Calculated properties

When an isolated Co adatom on Cu(111) with 25% Pd in the top layer is calculated with r2SCAN+rVV10 (remark: this method missed its lab check on metal adatoms; the added element's arrangement is assumed), the atomic adsorption energy with respect to the isolated atom (negative means binding) is -3.106 eV.